PBEsol (partly with r²SCAN force constants) + T-matrix and Boltzmann transport gives vanadium substituting for Ga in β-gallium sesquioxide (octahedral Ga site, +2 charge state, free-carrier scattering neglected, defect concentration 1×10²⁰ cm⁻³, directionally averaged) (remark: the same calculation in r2SCAN missed its lab check on dopants that give free carriers; the defect's scattering is probably a little low; the change in the bonds probably reaches beyond the atoms calculated) a lattice thermal conductivity κL at 300 K for a boundary mean free path of 20 nm of 4.96 W/(m K), a lattice thermal conductivity κL at 300 K for a boundary mean free path of 100 nm of 7.57 W/(m K) and a lattice thermal conductivity κL at 300 K for a boundary mean free path of 1000 nm of 11.2 W/(m K).